First-principles data

Within DFT (r2SCAN), ZnO is found to have a work of adhesion Wad on Pt(111) (r2SCAN) of 1.24 J/m², an interfacial energy with Pt(111) (r2SCAN) of 1.57 J/m² and a Wad/W_coh with Pt(111) (r2SCAN) of 0.36.